Calculated properties

With optB86b-vdW, we obtain for a sheet of ordered Sn0.75Si0.25S2 an E_vac − E_VBM of 6.7 eV.

Calculations on orthorhombic NbVS4 (space group Cmmm, orthorhombic) with PBEsol yield a volume of 18 Å³/atom.

Calculations on AlIn2Ga2P3As2 (space group Cm) with PBE yield a volume of 24 Å³/atom.

With SevenNet-0+D3(BJ) (machine-learned potential), we obtain for trigonal NaYOS (space group P3m1, trigonal) a volume of 25 Å³/atom.